Within RPBE ΔSCF on r2SCAN+rVV10 geometries, a surface Ni atom (bonded to 6 Al and 4 Ni, and to C of the adsorbate; level with the adsorbate-free surface's top heavy atom) beside reacted CF3 (split into CF2 (on Ni) and F (on Al)) on bare NiAl(110) surface (areal coverage of 1.08 per square nanometer) (remark: its lab check passed, but had no case like this; other products may be lower) is found to have a core-level Ni 2p3/2 binding energy (from the Fermi level, calibrated to one measured line) of 853.54 eV and a core-level Ni 2p3/2 binding-energy shift (relative to the substrate's own line) of 0.67 eV.
A surface Ni atom (bonded to 4 Si, and to Cl of the adsorbate; 0.2 Å above the adsorbate-free surface's top heavy atom) beside intact adsorbed TiCl4 on bare Pnma-NiSi(010) (shortest cell edge along b) (areal coverage of 0.89 per square nanometer) was studied in PBEsol ΔSCF on r2SCAN+rVV10 geometries (remark: its lab check passed, but had no case like this; the thin slab distorts; the surface is metastable, as it has a lower form; may be in another magnetic state; its calibration, in a metal, may not carry over; at best metastable, as a reacted form is lower), where its core-level Ni 2p3/2 binding energy (from the Fermi level, calibrated to one measured line) equals 852.97 eV.